DFT results

compound & symmetry & case & theory & remark & result & measured \\
\hline
hexagonal lutetium aluminum carbide LuAl3C3 & P63/mmc, #194 & - & hybrid DFT (HSE06) & - & calculated band gap 0.7 eV & - \\
rhombohedral MgGeO3 & R3c, #161 & - & G0W0@r2SCAN & - & calculated minimum direct gap minus fundamental gap from G0W0, excluding exciton binding 0.07 eV & - \\
orthorhombic hafnium indium nitride Hf3InN & Cmcm, #63 & - & r2SCAN+rVV10 & - & B0 154 GPa & - \\
(11-1)-oriented monoclinic Mn-Fe-Ni-Al compound Mn8FeNi9Al18 surface & C2/m, #12 & - & DFT (r2SCAN) & - & work function 4.7 eV & - \\
tetragonal U-Pd-Al compound UPd5Al2 & I4/mmm, #139 & - & DFT (r2SCAN) & - & elastic shear modulus 52 GPa; Young's modulus of elasticity 140 GPa & - \\
cubic cobalt vanadium germanide Co2VGe & Fm-3m, #225 & - & DFT (r2SCAN) & - & maximum local magnetic moment 1.20 Bohr magnetons; net magnetization 0.75 T; modulus of the electron spin polarization P(EF) 100 %; energy of the lowest non-ferromagnetic order relative to the ferromagnetic state 94 meV per magnetic atom & - \\
orthorhombic Ag-Bi compound AgBi3 & Imm2, #44 & - & r2SCAN+D4 & - & density ρ 10.53 g/cm3; signed distance to the hull of all other phases (positive above) 172 meV per atom; density of states at the Fermi level 0.43 per eV per atom & - \\
SrPtSi & P213 & (110) surface & DFT (r2SCAN) & - & surface formation energy 1.1 J/m² & - \\
orthorhombic Zr-Cu-Ga compound Zr2Cu2Ga3 & Cmcm, #63 & - & r2SCAN+rVV10 & - & volume per atom 16 A^3/atom & - \\
(102)-oriented tetragonal strontium copper silicide SrCu6Si2 surface & P4/mmm, #123 & - & DFT (r2SCAN) & - & surface formation energy 1.2 J/m² & - \\
(001)-oriented cotunnite HfO2 surface & Pnma, #62 & - & DFT (r2SCAN) & - & IP 7.5 eV & - \\
orthorhombic CoMnSi & - & - & DFT (r2SCAN) & - & maximum local magnetic moment 3.37 Bohr magnetons; net magnetization 1.28 T; modulus of the electron spin polarization P(EF) 5 %; energy of the lowest non-ferromagnetic order relative to the ferromagnetic state 78 meV per magnetic atom & ordered moment 2.6 μB (TiNiSi type, for Mn) \\
(112)-oriented tetragonal La-Zn-Bi compound La2ZnBi4 surface & P-4m2, #115 & - & RPBE & - & H adsorption energy (RPBE) -0.19 eV & - \\
cubic calcium osmium oxide Ca4Os6O19 & I23, #197 & - & DFT (r2SCAN) & without spin-orbit coupling & calculated band gap 0.1 eV & - \\
(001)-oriented tetragonal holmium silver telluride HoAgTe2 surface & P-421m, #113 & - & r2SCAN+rVV10 & - & surface formation energy 0.5 J/m² & - \\
TiPtAl & P63/mmc & - & DFT (r2SCAN) & - & B0 170 GPa & - \\
cubic Ca4NaB3N6 & Im-3m, #229 & neutral N vacancy, μ_N at the N-rich limit & DFT (r2SCAN) & - & ΔEf 3.5 eV & - \\
Co3Ge4 & C2/m & (20-1) surface & DFT (r2SCAN) & - & surface formation energy 1.4 J/m² & - \\
(0001)-oriented trigonal Fe-Co-Al compound Fe2Co3Al surface & P-3m1, #164 & - & DFT (r2SCAN) & - & surface formation energy 2.9 J/m² & - \\
trigonal iron silicide Fe2Si3 & P-3m1, #164 & - & DFT (r2SCAN) & - & lowest antisite pair formation energy 1.29 eV & - \\
BaS3 & P-421m & - & hybrid DFT (HSE06) & - & formation energy from the elements -1.2 eV/atom & - \\
(100)-oriented cubic titanium niobium nitride TiNb31N32 surface & Pm-3m, #221 & - & DFT (r2SCAN) & perhaps lowered by a distortion & surface formation energy 1.1 J/m² & - \\
PbTeSe3 & Pnma & - & r2SCAN+rVV10 & - & B0 31 GPa & - \\
Ba2SrTi2O7 & I4/mmm & - & G0W0@r2SCAN & - & bandgap calculated with G0W0 3.77 eV & - \\